Task: estimate the GFN1-xTB (tight binding) result for Ge2Si9Sn in Fmm2.
Answer: average volume per atom 24 Å^3/atom

Task: estimate the PET-OMat-S+D3(BJ) (machine-learned potential) result for N2ScY in C2.
Answer: average volume per atom 13 Å^3/atom

Q: What does r2SCAN+rVV10 give for a sheet of ordered In0.5Ga0.5Se in P-3m1 (1 layer thick) (remark: doubtful)?
A: The CBM depth below vacuum is 4.3 eV.

Q: What does r²SCAN give for indium replacing tin in Au7Cs4Sn2 in R-3m (1-in-4 replacement)?
A: The unit-cell parameter a is 6.942 Å, the lattice constant c is 29.68 Å, the average nearest-neighbor distance at the 4-coordinate dopant site is 2.750 Å and the relative change in mean atomic volume is 0.310 %.